{"formula": "H2 adsorbed on Ru(0001) precovered with 0.6 cymene per nm²", "case": "1.59 nm² cell, cymene: p-cymene", "xc": "RPBE//rev-vdW-DF2", "remark": "the same calculation in rev-vdW-DF2 missed its lab check on clean surfaces; it may split as it lands; the clean surface's cell may differ in width", "change in E_ads with respect to the pristine surface (positive = less strongly bound) [eV]": 0.04}